First-principles data

formula  system  functional  remark  isotropic ⁶⁷Zn hyperfine coupling [MHz]  principal ⁶⁷Zn hyperfine value (smallest in size) [MHz]  principal ⁶⁷Zn hyperfine value (middle in size) [MHz]  principal ⁶⁷Zn hyperfine value (largest in size) [MHz]
amorphous oxide with a metal composition of In:Ga:Zn = 2:3:1  Zn atom (neighbours O at 1.87, 1.93 and 1.99 Å; nearest metal Ga at 3.06 Å; 2.1 Å from the defect) at an O vacancy with one H 3.0 Å away (charge 0; as H on metal; the missing O was bonded to 2 Ga and 1 Zn; the metals nearest to the vacant site are Zn at 2.1 Å, In at 2.1 Å, In at 2.5 Å, Ga at 3.2 Å and Ga at 3.6 Å)  r2SCAN  not checked against measurements; a learned potential made the glass; the isotropic part lacks core polarization; this form is never the stable one in HSE06  26.3  20.9  24.7  33.3
gallium zinc oxide (amorphous, 1 Ga per 5 Zn)  Zn atom (neighbours O at 1.93, 1.98, 2.01 and 2.09 Å; nearest metal Zn at 2.76 Å; 2.12 Å from the defect) at an O vacancy holding one H (charge 0; as H on metal; the missing O was bonded to 4 Zn; nearest metals Zn at 1.8 Å, Zn at 1.9 Å, Zn at 2.1 Å, Zn at 2.4 Å and Zn at 3.6 Å)  LAK on r2SCAN geometries  not checked against measurements; a learned potential made the glass; the isotropic part lacks core polarization; this form is never the stable one in HSE06  13.5  12.5  13.0  15.0